Calculations on Cu2Co2Pd12S7 in P-43m with DFT (r2SCAN) (remark: the magnetic order is undecided) yield a largest atomic moment of 1.84 μB, a magnetisation of 0.00 T, a size of the spin polarisation at Fermi level of 0.00 % and a lead of parallel spins over the best other order of -3 meV per magnetic atom. Calculations on NiAu2ZrO4 in C2/m with r2SCAN+U yield a formation energy of -1.7 eV/atom. Calculations on monoclinic Ti₆Mn₉BeGa₂ in C2 with DFT (r2SCAN) yield a formation energy of -0.2 eV/atom. Calculations on orthorhombic InVMoF₆ in Ima2 with DFT (r2SCAN) (remark: the magnetic order is undecided) yield a largest atomic moment of 2.16 μB, a magnetisation of 0.00 T, a size of the spin polarisation at Fermi level of 100 % and a lead of parallel spins over the best other order of -9 meV per magnetic atom. Calculations on tetragonal arsenic pentafluoride(130) surface in I4/m with r2SCAN+rVV10 yield a surface energy of 0.1 J/m2. Calculations on monoclinic strontium carbide in P2/c with DFT (r2SCAN) yield a net magnetic moment of 0.0 μB/atom. With DFT-PBEsol, we obtain for cubic ScZrNi₂ in Fm3̄m a formation energy of -0.4 eV/atom. Calculations on orthorhombic CaNiAu₅As₃ in Pmn2₁ with DFT (r2SCAN) yield a formation energy of -0.3 eV/atom. Calculations on Ti2FeRh4AlB2 in P4/mbm with DFT (r2SCAN) yield a formation energy of -0.8 eV/atom. Calculations on monoclinic Fe₂Pd₄SeS₃ in Cm (spin polarization neglected) with DFT (r2SCAN) yield a volume of 15 Å³/atom. With DFT (r2SCAN), we obtain for monoclinic Ca₄Cu₂ZnSn₅ in Pm an energy given off on taking up N2 of 1.36 eV per molecule and a mass that the first step takes up as N2 of 0.9 %. With PBEsol+DMFT at 600 K with a fixed double counting, paramagnetic, we obtain for Ti3Sn in Pm-3n (double counting: fixed, bands: pbesol, kelvin: 600) a paramagnet's gap by DMFT of 0.0 eV, a mass enhancement by DMFT of 1.38, an electronic heat capacity coefficient γ by DMFT, per formula unit of 22.0 mJ/(mol K²), a paramagnet's largest lasting local moment along one axis by DMFT of 0.37 μB and a largest instantaneous local moment along one axis by DMFT of 1.70 μB.